First-principles data

At the r²SCAN+U+rVV10 level, trigonal V3TeCl7 (P3m1, no. 156) shows an enthalpy of formation of -1.3 eV atom⁻¹. According to r²SCAN+rVV10, rhombohedral LiTlPo (R-3m, no. 166) has an enthalpy of formation of -0.6 eV atom⁻¹. At the PBEsol level, LaBe2H7 (P21) shows an enthalpy of formation of -0.3 eV atom⁻¹. At the r²SCAN+rVV10 level, monoclinic TlAlSBr2 (P21, no. 4) shows an enthalpy of formation of -1.1 eV atom⁻¹. According to r2SCAN, Chevrel-phase PbMo6Se6S2 has an enthalpy of formation of -0.7 eV atom⁻¹. At the r2SCAN level, orthorhombic Ba5PdCdPb (Fmmm, no. 69) shows an enthalpy of formation of -0.5 eV atom⁻¹. According to PBE, CsScTe2 (P63/mmc) has an enthalpy of formation of -1.2 eV atom⁻¹. At the PBE level, orthorhombic Tl2Cd3Te4 (Ibam, no. 72) shows an enthalpy of formation of -0.3 eV atom⁻¹. At the r²SCAN+D4 level, triclinic NH4PBr3Cl (P-1, no. 2) shows an enthalpy of formation of -0.5 eV atom⁻¹. According to HSE06+D3, rhombohedral BeGeF4 (R3, no. 146) has an enthalpy of formation of -2.7 eV atom⁻¹. At the r2SCAN level, triclinic NaGdCuI5 (P-1, no. 2) shows an enthalpy of formation of -1.2 eV atom⁻¹. According to HSE06, SrHfF6 (Fm-3m) has an enthalpy of formation of -4.0 eV atom⁻¹. According to HSEsol, PbBrCl (Pnma) has an enthalpy of formation of -1.1 eV atom⁻¹. According to r²SCAN+rVV10, monoclinic BaCr2O3I (P21/m, no. 11) has an enthalpy of formation of -2.2 eV atom⁻¹. At the r²SCAN+D4 level, orthorhombic GaTeBr (Pnnm, no. 58) shows an enthalpy of formation of -0.7 eV atom⁻¹. At the r²SCAN+U level, orthorhombic SrCuFe2O5 (Cmcm, no. 63) shows an enthalpy of formation of -1.8 eV atom⁻¹. At the HSE06 level, tetragonal Li2ZnTiO4 (I-4, no. 82) shows an enthalpy of formation of -2.4 eV atom⁻¹. At the r²SCAN+rVV10 level, orthorhombic CeBi3O4Br4 (Pmm2, no. 25) shows an enthalpy of formation of -1.8 eV atom⁻¹. At the r2SCAN level, monoclinic RbCuCl4 (C2/c, no. 15) shows an enthalpy of formation of -1.2 eV atom⁻¹. At the r²SCAN+U level, LiCoFeO3 (C2/m) shows an enthalpy of formation of -1.6 eV atom⁻¹. According to r²SCAN+U+rVV10, CsMo2I2Br5 (I41/amd) has an enthalpy of formation of -1.0 eV atom⁻¹. According to r²SCAN+rVV10, orthorhombic Cs2AgBi (Cmme, no. 67) has an enthalpy of formation of -0.4 eV atom⁻¹. At the r2SCAN level, monoclinic Y2OsIr3B4 (C2, no. 5) shows an enthalpy of formation of -0.8 eV atom⁻¹. At the HSEsol level, orthorhombic Cs2ZrTe3 (Cmcm, no. 63) shows an enthalpy of formation of -1.2 eV atom⁻¹.